Computed values

Compound, Case, Method, Remark, Band position (harmonic approximation) [1/cm]
"β-Si3N4(10-10) (NH2: 4.5 nm⁻², NH: 4.5 nm⁻²)", "band of the Si-N stretch of NH2 bonded to Si (mixed with the motion of the slab's own bonds; one mode per cell) at the reacting site after the step N-H* + SiMe3(NMe2) → N-SiMe3* + HNMe2, simulation cell of 1.3 nm²", DFT (PBEsol), such values missed their lab check in r2SCAN+rVV10; the product may have lower forms, 814
Si(110) slab with H atoms on the remaining surface sites, "band of the Si-C stretch of CH3 bonded to Si (one mode per cell) at the reacting site after the step Ga(CH3)3(g) → Ga(CH3)2* + CH3* (at two bonded surface atoms (bare Si and bare Si)), simulation cell of 1.3 nm²", rev-vdW-DF2, the product may have lower forms, 660